Calculated properties

monoclinic zirconium oxide (space group P21/c, #14), C incorporated on the O sublattice next to F incorporated on the O sublattice, charge 0, spin 1/2, on the O site with 4 Zr at a mean 2.21 Å and the O site with 3 Zr at a mean 2.09 Å, about C1 symmetry, nucleus: F with 3 Zr at 2.12 to 2.35 Å, part of the defect, 2.64 Å from the atom with the most spin | hybrid DFT (HSE06) (remark: this charge is never the stable one; in a test radical the isotropic part was over 25% off the all-electron value) | ¹⁹F hyperfine A-tensor eigenvalue with the smallest absolute value: -1.06 MHz | ¹⁹F hyperfine A-tensor eigenvalue with the second-largest absolute value: -12.4 MHz | largest-magnitude ¹⁹F HFC tensor principal component: -16.5 MHz | core contribution to the ¹⁹F Fermi-contact hyperfine coupling: -0.95 MHz
θ-aluminium oxide (space group C2/m, #12), F incorporated on the O sublattice next to an interstitial H atom, charge +1, spin 1/2, on the O site with 3 Al at a mean 1.83 Å, about C1 symmetry, nucleus: F with 3 Al at 1.86 to 2.13 Å, part of the defect, 2.19 Å from the atom with the most spin | hybrid DFT (HSE06) (remark: this charge is never the stable one; in a test radical the isotropic part was over 25% off the all-electron value) | ¹⁹F hyperfine A-tensor eigenvalue with the smallest absolute value: 307 MHz | ¹⁹F hyperfine A-tensor eigenvalue with the second-largest absolute value: 308 MHz | largest-magnitude ¹⁹F HFC tensor principal component: 448 MHz | core contribution to the ¹⁹F Fermi-contact hyperfine coupling: -24.2 MHz